Calculated properties

* dissociation of adsorbed SiI3OC(CH3)(CHC(CH3)(O)) into adsorbed SiI2OC(CH3)(CHC(CH3)(O)) and an adsorbed I atom on the Co/Si-terminated (110) surface of CoSi2: harmonic transition-state theory on rev-vdW-DF2 (remark: this method missed its lab check on barriers; the saddle has no imaginary mode on a rigid slab) log10 kb (s⁻¹ per site, unit coverages) at 300 °C -2.5, reactive sticking coefficient at 300 °C (log10) 0.0
* SiH3Br_ad → SiH2Br_ad + H_ad on the (010) facet of ScSi terminated by both Sc and Si (axis lengths c < a < b): harmonic transition-state theory on RPBE//rev-vdW-DF2 (remark: a bond is so stretched that an adsorbate may be little more than its pieces; it probably has a faster way to split; no saddle was found on the path) log10 kb (s⁻¹ per site, unit coverages) at 300 °C 7.4
* Cu(cyclo-CCHCHCHCH)* → Cu* + cyclo-CCHCHCHCH* on Cu(111): harmonic transition-state theory on r²SCAN+rVV10//rev-vdW-DF2 (remark: the same calculation in rev-vdW-DF2 missed its lab check on barriers) log10 kb (s⁻¹ per site, unit coverages) at 300 °C 12.2
* *Al(CH3)3 decomposition to *Al(CH3)2 + *CH3 over the Al-terminated (110) facet of Al3Ti already covered by 15.0 F adatoms per nm², cell cross-section 1.4 nm^2: harmonic transition-state theory on r²SCAN+rVV10//rev-vdW-DF2 (remark: the same calculation in rev-vdW-DF2 missed its lab check on clean surfaces' barriers; the surface itself rearranges; the layer rearranges into a lower form than its reference; the layer has a lower arrangement that the search missed; the saddle has no imaginary mode on a rigid slab; may include a further rebuilding of the surface; the saddle is mainly another motion than the bond's breaking) log10 kb (s⁻¹ per site, unit coverages) at 300 °C -7.0
* elementary step H2O* → OH* + H* on CO-covered Mo(110) with 12.5 preadsorbed CO per nm², cell cross-section 1.12 nm^2: harmonic transition-state theory on RPBE//rev-vdW-DF2 log10 kb (s⁻¹ per site, unit coverages) at 300 °C 1.6
* Ta(CH3O)4* + NH2* formation from Ta(CH3O)4(NH2)* on the (10-11) plane of ε-TaN with a terminating N layer: harmonic transition-state theory on optB88-vdW//rev-vdW-DF2 (remark: the same calculation in rev-vdW-DF2 missed its lab check on barriers) log10 kb (s⁻¹ per site, unit coverages) at 300 °C -3.7
* the reaction AlH(CH3)2* → AlH(CH3)* + CH3* on Al/Ni-terminated NiAl(110) precovered with 7.5 Cl per nm², 0.94 nm² cell: harmonic transition-state theory on optB88-vdW//rev-vdW-DF2 (remark: the same calculation in rev-vdW-DF2 missed its lab check on clean surfaces' barriers) log10 kb (s⁻¹ per site, unit coverages) at 300 °C 5.2, log10(reaction probability per collision from the gas) at 300 °C, site blocking by the layer ignored 0.0
* transfer of a 1,3-cyclohexadiene ligand from adsorbed Ru(C6H6)(chd) to the Ru(10-11) surface to leave adsorbed Ru(C6H6), chd: 1,3-cyclohexadiene: harmonic transition-state theory on RPBE//rev-vdW-DF2 (remark: an adsorbate's ring lies on the surface, and has nearly left its metal; the path may rise further; only an estimate, as no saddle converged) log10 kb (s⁻¹ per site, unit coverages) at 300 °C -12.9